Computed values

Formula; Space group; System; Method; Remark; Surface energy [J/m²]
RbLiWO4; I-4; (100) surface, 8.6 Å film; r2SCAN+D3(BJ); -; 0.43
Pd2Te3(10-10) surface; P-3m1, no. 164; 3.5 Å thick layer; MACE-MPA-0 (machine-learned potential); -; 0.23
MgScNi; Cmcm; (001) surface, 5.7 Å film; r²SCAN; -; 1.37
Zr2Ti2N3; C2/m; (001) surface, 10.2 Å film; HSE; doubtful: it includes the strain energy of another functional's geometry; 2.09
Mo3Ru4W(11-20) surface; P-6m2, no. 187; 6.9 Å thick layer; vdW-DF3-opt1; doubtful: it includes the strain energy of another functional's geometry; 3.12
GeO2(010) surface; Pna21, no. 33; 10.8 Å thick layer; r2SCAN+rVV10; -; 1.73
BiO6Ru2(11-20) surface; P-31m, no. 162; 10.4 Å thick layer; HSE; doubtful: it includes the strain energy of another functional's geometry; 0.77
BInN2(110) surface; I-42d, no. 122; 9.5 Å thick layer; r²SCAN; -; 1.24
InSn2Te3(11-20) surface; P-3m1, no. 164; 4.4 Å thick layer; GGA-PBEsol; -; 0.26
GeLa4Sb(100) surface; P21/m, no. 11; 12.2 Å thick layer; LDA; doubtful: it includes the strain energy of another functional's geometry; 1.14
NiO2Rb3(100) surface; P42/mnm, no. 136; 6.2 Å thick layer; r²SCAN; -; 0.46
CuTe3TiTl(010) surface; P21/m, no. 11; 7.8 Å thick layer; r²SCAN; -; 0.30
KLiCu2Cl4; I222; (001) surface, 12.0 Å film; HSE; -; 0.07
AgCo2Cu(11-20) surface; R-3m, no. 166; 3.9 Å thick layer; GGA-PBEsol; -; 1.81
Pd2S2Y7(010) surface; Imm2, no. 44; 22.3 Å thick layer; r²SCAN; -; 1.43
Fe4Mn3(100) surface; I4mm, no. 107; 3.7 Å thick layer; MEAM (force field); -; 2.00
Pb2CdSnTe4; P4mm; (110) surface, 6.3 Å film; GGA-PBEsol; -; 0.18
B2C2Sr(101) surface; I4/mcm, no. 140; 8.9 Å thick layer; GAM; -; 1.09
InSnZr(001) surface; Cmcm, no. 63; 8.3 Å thick layer; HSE; doubtful: it includes the strain energy of another functional's geometry; 1.22
F6OsRb2(110) surface; Fm-3m, no. 225; 12.2 Å thick layer; r2SCAN+D3(BJ)-ATM; doubtful: the cells may be in different spin or electronic states, so their differences needn't come from the stated change; 0.10
Al2Te3; Cc; (010) surface, 6.3 Å film; rev-vdW-DF2; doubtful: it includes the strain energy of another functional's geometry; 0.42
MgSiPAs; Cc; (010) surface, 4.1 Å film; SCAN; doubtful: it includes the strain energy of another functional's geometry; 0.72
Ti2PdN; R-3m; (11-20) surface, 4.4 Å film; r2SCAN+D3(BJ); -; 2.60
FrScSe2(11-20) surface; P63/mmc, no. 194; 6.0 Å thick layer; r²SCAN; -; 0.43
CrO4Pd(110) surface; I41md, no. 109; 6.7 Å thick layer; PET-OMat-S (machine-learned potential); -; 1.09
Ag4Se5Sn2(10-11) surface; R-3m, no. 166; 7.2 Å thick layer; HSE; doubtful: it includes the strain energy of another functional's geometry; 0.11
Ag2AsSe3(010) surface; Imm2, no. 44; 12.0 Å thick layer; r²SCAN; -; 0.23
NiCuAl; I4mm; (110) surface, 6.2 Å film; MACE-MPA-0 (machine-learned potential); -; 1.38
AgIr2Mg3(110) surface; P4/mmm, no. 123; 11.2 Å thick layer; HSE; doubtful: it includes the strain energy of another functional's geometry; 1.57
CdHgTe2; I-42d; (110) surface, 13.8 Å film; HSE; -; 0.18
MgCd2ZnSe4; P3m1; (11-20) surface, 10.5 Å film; HISS; doubtful: it includes the strain energy of another functional's geometry; 0.34
Al2CaPtZn(100) surface; I4mm, no. 107; 12.4 Å thick layer; LDA; doubtful: it includes the strain energy of another functional's geometry; 1.46